loss of one Br atom from adsorbed SiBr3I to the surface, forming SiBr2I* and Br*, on Si-terminated TiSi2 (C54) (111); harmonic transition-state theory on RPBE//rev-vdW-DF2; log10 of the backward rate constant in s⁻¹ (300 °C, per site at unit coverages) 1.1; log10 of the reaction probability per collision from the gas (300 °C) -12.4
the reaction TaH(Cp)* → TaH* + (Cp)* on Si-terminated TaSi2(10-12); harmonic transition-state theory on rev-vdW-DF2 (remark: this method missed its lab check on barriers; the surface itself rearranges); log10 of the backward rate constant in s⁻¹ (300 °C, per site at unit coverages) 8.3
SiH2Br2* dissociation to SiH2Br* + Br* over the hexagonal MoSi2(10-11) surface with Si termination; harmonic transition-state theory on rev-vdW-DF2 (remark: this method missed its lab check on barriers; the surface itself rearranges; the saddle is mainly another motion than the bond's breaking; further bonds break past the saddle); log10 of the backward rate constant in s⁻¹ (300 °C, per site at unit coverages) 1.6
H-transfer step from adsorbed BHF2 to the Ir(111) surface, BHF2* → BF2* + H*; harmonic transition-state theory on RPBE//rev-vdW-DF2 (remark: no saddle was found on the path; a reactant or product has no intact minimum); log10 of the backward rate constant in s⁻¹ (300 °C, per site at unit coverages) 5.6
surface decomposition of CH3NCH2* to CH3NCH* + H* on the Al termination of Al3Ta(110); harmonic transition-state theory on r2SCAN+rVV10//rev-vdW-DF2 (remark: the same calculation in rev-vdW-DF2 missed its lab check on barriers; a lower minimum than the products' lies just after the saddle); log10 of the backward rate constant in s⁻¹ (300 °C, per site at unit coverages) 8.5
H abstraction from adsorbed SiH3OC(CH3)(CHC(CH3)(O)), giving SiH2OC(CH3)(CHC(CH3)(O))* + H*, on Cu(111); harmonic transition-state theory on rev-vdW-DF2 (remark: this method missed its lab check on barriers; it probably has a faster way to split); log10 of the backward rate constant in s⁻¹ (300 °C, per site at unit coverages) 7.6; log10 of the reaction probability per collision from the gas (300 °C) 0.0
surface reaction CHNH(ads) → CNH(ads) + H(ads) on the Mo/N-terminated (001) plane of β-Mo2N; harmonic transition-state theory on RPBE//rev-vdW-DF2 (remark: the program warned about an electronic state); log10 of the backward rate constant in s⁻¹ (300 °C, per site at unit coverages) 8.2
SiCl2F2* -> SiCl2F* + F* on IrSi(011) with Si termination, in the b < a < c setting; harmonic transition-state theory on RPBE//rev-vdW-DF2 (remark: further bonds break past the saddle); log10 of the backward rate constant in s⁻¹ (300 °C, per site at unit coverages) -6.6; log10 of the reaction probability per collision from the gas (300 °C) -15.5
bond-breaking step that turns adsorbed CHOH into adsorbed COH plus hydrogen adatom on Si/Ti-terminated Ti5Si3(0001); harmonic transition-state theory on RPBE//rev-vdW-DF2 (remark: the program warned about an electronic state; its magnetic state may differ from rev-vdW-DF2's; the saddle is mainly another motion than the bond's breaking); log10 of the backward rate constant in s⁻¹ (300 °C, per site at unit coverages) -1.2
breakdown of Al(CH3)Cl2 already adsorbed on molybdenum (110) into AlCl2* and CH3*; harmonic transition-state theory on rev-vdW-DF2 (remark: this method missed its lab check on barriers; no saddle, as the path falls straight to the products; a reactant or product has no intact minimum; further bonds break past the saddle); log10 of the backward rate constant in s⁻¹ (300 °C, per site at unit coverages) 8.1
WBr5* + Si* → WBr4* + SiBr* on Si-terminated tetragonal WSi2(112); harmonic transition-state theory on r2SCAN+rVV10//rev-vdW-DF2 (remark: the same calculation in rev-vdW-DF2 missed its lab check on barriers; the surface itself rearranges; further bonds break past the saddle); log10 of the backward rate constant in s⁻¹ (300 °C, per site at unit coverages) 5.8
Ru(cyclo-CCH2CH2CHCHCH2CH2CH)(CO)3* → Ru(CO)3* + cyclo-CCH2CH2CHCHCH2CH2CH* on Ru(0001); harmonic transition-state theory on r2SCAN+rVV10//rev-vdW-DF2 (remark: the same calculation in rev-vdW-DF2 missed its lab check on barriers; the saddle is mainly another motion than the bond's breaking); log10 of the backward rate constant in s⁻¹ (300 °C, per site at unit coverages) 7.8